Q: What does HSE06 on r²SCAN geometries give for a Ga atom (bonded to 4 O; 3.91 Å from the defect) at interstitial H (charge -1; as H on metal; nearest metals Ga at 1.5 Å, Ga at 2.3 Å, Ga at 2.9 Å, Ga at 3.3 Å and In at 3.4 Å) in amorphous In-Ga oxide (In:Ga = 1:5) (remark: such values missed their lab check; a learned potential made the glass; usually not the lowest form at this charge; the sign means little, as η is near 1)?
A: The quadrupole interaction constant C_Q of the ⁷¹Ga nucleus is -18.1 MHz.

Q: What does LAK on r²SCAN geometries give for a Ga atom (bonded to 4 O; 3.81 Å from the defect) at interstitial H (charge -1; as a hydroxyl; nearest metals Ga at 2.4 Å, Zn at 2.5 Å, Ga at 2.7 Å, Zn at 2.8 Å and Ga at 2.9 Å) in amorphous Ga-Zn-O with Ga:Zn = 2:1 (remark: such values missed their lab check; a learned potential made the glass; metals trap two of the electrons; includes a lasting rearrangement of the glass)?
A: The quadrupole interaction constant C_Q of the ⁷¹Ga nucleus is -17.3 MHz.

Task: estimate the LAK on r²SCAN geometries result for a Ga atom (bonded to 5 O; 2.42 Å from the defect) at an O vacancy (charge +2; the missing O was bonded to 1 In and 2 Ga; nearest metals Ga at 2.1 Å, Ga at 2.4 Å, Ga at 2.8 Å, In at 3.2 Å and Ga at 3.4 Å) in amorphous In-Ga-O with In:Ga = 1:2 (remark: such values missed their lab check; a learned potential made the glass; includes a lasting rearrangement of the glass).
Answer: quadrupole interaction constant C_Q of the ⁷¹Ga nucleus -18.7 MHz

Q: What does r²SCAN give for a Ga atom (bonded to 5 O at 1.88 to 2.01 Å) in Ga<sub>2</sub>O<sub>3</sub> in the amorphous state (defect-free, melt-quenched sample 8) (remark: such values missed their lab check; a learned potential made the glass; the sign means little, as η is near 1)?
A: The quadrupole interaction constant C_Q of the ⁷¹Ga nucleus is -18.1 MHz and the EFG asymmetry parameter η is 0.98.

Q: What does LAK on r²SCAN geometries give for a Ga atom (neighbours O at 1.85, 1.88 and 1.89 Å; H at 1.56 Å; nearest metal Ga at 2.92 Å; 1.56 Å from the defect) at interstitial H (charge -1; as H on metal; nearest metals Ga at 1.6 Å, Ga at 2.6 Å, Ga at 2.7 Å, Ga at 2.8 Å and Zn at 2.9 Å) in amorphous Ga-Zn-O with Ga:Zn = 5:1 (remark: such values missed their lab check; a learned potential made the glass; usually not the lowest form at this charge)?
A: The quadrupole interaction constant C_Q of the ⁷¹Ga nucleus is -27.1 MHz and the EFG asymmetry parameter η is 0.61.

Q: What does HSE06 on r²SCAN geometries give for a Ga atom (bonded to 5 O at 1.85 to 1.98 Å) in amorphous mixed oxide of indium, gallium and zinc in the atomic proportions 2:3:1 (defect-free, melt-quenched sample 5) (remark: such values missed their lab check; a learned potential made the glass; the sign means little, as η is near 1)?
A: The quadrupole interaction constant C_Q of the ⁷¹Ga nucleus is 13.1 MHz.

Q: What does LAK on r²SCAN geometries give for a Ga atom (bonded to 4 O; to 5 O without the defect; 2.41 Å from the defect) at an O vacancy (charge 0; the missing O was bonded to 1 In and 3 Ga; nearest metals Ga at 1.5 Å, Ga at 2.0 Å, Ga at 2.4 Å, In at 2.5 Å and Ga at 3.2 Å) in amorphous mixed oxide of indium, gallium and zinc in the atomic proportions 1:4:1 (remark: such values missed their lab check; a learned potential made the glass)?
A: The quadrupole interaction constant C_Q of the ⁷¹Ga nucleus is 18.7 MHz.

Q: What does r²SCAN give for a Ga atom (bonded to 4 O; to 5 O without the defect; 2.54 Å from the defect) at an O vacancy with one H 2.3 Å away (charge -1; as H on metal; the missing O was bonded to 1 In, 2 Ga and 1 Zn; the metals nearest to the vacant site are Ga at 1.6 Å, In at 1.7 Å, Ga at 2.5 Å, Zn at 2.6 Å and In at 3.7 Å) in amorphous mixed oxide of indium, gallium and zinc in the atomic proportions 1:2:1 (remark: such values missed their lab check; a learned potential made the glass; metals trap two of the electrons, and in HSE06 such forms are almost never as stable as charge +1)?
A: The quadrupole interaction constant C_Q of the ⁷¹Ga nucleus is -22.7 MHz and the EFG asymmetry parameter η is 0.32.